SiI₂* -> SiI* + I* on δ-Ni₂Si(100) with Ni termination, in the b < a < c setting
functional: rev-vdW-DF2
remark: the saddle has no imaginary mode on a rigid slab
d(I–Si) at the transition state for the bond being cleaved: 3.65 Å
q_Bader(ads) at the TS: -0.04 e
ZPE(TS) − ZPE(reactant state): 0.00 eV

reaction cyclo[CH(SiI2)CHCHCHCH]* → cyclo[CH(SiI)CHCHCHCH]* + I* on Si-terminated TiSi(210) (axes b < c < a)
functional: rev-vdW-DF2
d(I–Si) at the transition state for the bond being cleaved: 3.14 Å
rigid-slab imaginary frequency at the first-order saddle point, given as a positive number: 35 cm^-1
q_Bader(ads) at the TS: -1.65 e
ZPE(TS) − ZPE(reactant state): -0.01 eV

SiHI₂(ads) → SiHI(ads) + I(ads) on Si-terminated CoSi₂(111)
functional: rev-vdW-DF2
d(I–Si) at the transition state for the bond being cleaved: 2.77 Å
rigid-slab imaginary frequency at the first-order saddle point, given as a positive number: 26 cm^-1
q_Bader(ads) at the TS: -0.04 e
ZPE(TS) − ZPE(reactant state): -0.01 eV

the reaction SiH2I2* → SiH2I* + I* on Si-terminated TaSi2(10-12)
functional: rev-vdW-DF2
remark: it probably has a faster way to split
d(I–Si) at the transition state for the bond being cleaved: 2.95 Å
rigid-slab imaginary frequency at the first-order saddle point, given as a positive number: 87 cm^-1
q_Bader(ads) at the TS: -0.74 e
ZPE(TS) − ZPE(reactant state): -0.05 eV

cleavage of iodine from surface-bound SiI₃, with SiI₂ and I both staying adsorbed, on tetragonal MoSi₂(112) terminated by silicon
functional: rev-vdW-DF2
d(I–Si) at the transition state for the bond being cleaved: 3.19 Å
rigid-slab imaginary frequency at the first-order saddle point, given as a positive number: 89 cm^-1
q_Bader(ads) at the TS: -0.50 e
ZPE(TS) − ZPE(reactant state): -0.03 eV